With r²SCAN+rVV10, we obtain for a triclinic Na4P4O12·4H2O(001) slab a specific surface energy of 0.42 J/m2.
Experimentally, B2O3 (phase not stated) has a mean surface energy of 0.096 J/m² (solid). Calculations on the (01-11) surface of alpha-B2O3 (P3121) with r2SCAN yield a specific surface energy of 0.38 J/m2.
With r2SCAN, we obtain for a TaZn3(310) slab (Pm-3m, no. 221) a specific surface energy of 2.16 J/m2.
Experimentally, Ni (Fm-3m) has a mean surface energy of 2.28 J/m² (crystal-vapor). With r2SCAN, we obtain for the (111) surface of Ni (Fm-3m) a specific surface energy of 2.13 J/m2.
With r2SCAN, we obtain for a LiTa3O8(11-1) slab (C2/c, no. 15) a specific surface energy of 1.18 J/m2.
With r2SCAN, we obtain for a Zr2MnFe3(20-21) slab (P6_3/mmc, no. 194) a specific surface energy of 2.24 J/m2.
With r2SCAN, we obtain for a NaPd5Si2(001) slab (I4/mmm, no. 139) a specific surface energy of 0.96 J/m2.
Calculations on a POBr2F(010) slab (Pnma, no. 62) with r²SCAN+rVV10 yield a specific surface energy of 0.12 J/m2.
Calculations on the (321) surface of Sc4Ru7Ge6 (Im-3m) with r2SCAN yield a specific surface energy of 1.86 J/m2.
With r2SCAN, we obtain for a CaNi2Ge2(105) slab (I4/mmm, no. 139) (nonmagnetic calculation) a specific surface energy of 1.16 J/m2.
Calculations on a CaBe2N2(103) slab (I4/mcm, no. 140) with r2SCAN yield a specific surface energy of 1.28 J/m2.
With r2SCAN, we obtain for a B2 TiOs(111) slab (Pm-3m, no. 221) a specific surface energy of 3.54 J/m2.
With r2SCAN, we obtain for a NaSrP(10-10) slab (P-62m, no. 189) a specific surface energy of 0.78 J/m2.
Calculations on a P2O3F4(112) slab (Cmcm, no. 63) with r²SCAN+rVV10 yield a specific surface energy of 0.14 J/m2.
With r2SCAN, we obtain for the (021) surface of Cu2CdGeTe3Se (Cm) (remark: may be polar) a specific surface energy of 0.39 J/m2.
With r2SCAN, we obtain for a half-Heusler TiPtGe(331) slab (remark: may be polar) a specific surface energy of 2.09 J/m2.
Calculations on a Sr2Cu2CoO2S2(105) slab (I4/mmm, no. 139) with r2SCAN yield a specific surface energy of 0.72 J/m2.
With r2SCAN, we obtain for a Ti4Co4Ge7(301) slab (I4/mmm, no. 139) (nonmagnetic calculation) a specific surface energy of 1.73 J/m2.
With r²SCAN+U, we obtain for a wolframite NiWO4(120) slab a specific surface energy of 1.03 J/m2.
Calculations on the (1-12) surface of Y4NiMn3O12 (P-1) with r2SCAN yield a specific surface energy of 1.30 J/m2.
With r2SCAN, we obtain for a NiGaSn(111) slab (F-43m, no. 216) (nonmagnetic calculation) a specific surface energy of 0.99 J/m2.
Calculations on a TiCrAs(10-11) slab (P-62m, no. 189) with r2SCAN yield a specific surface energy of 1.59 J/m2.
With r²SCAN+rVV10, we obtain for a PdSe6I2(011) slab (P-1, no. 2) a specific surface energy of 0.19 J/m2.
Calculations on the (021) surface of Mn3Fe5 (Cmmm) with r2SCAN yield a specific surface energy of 2.28 J/m2.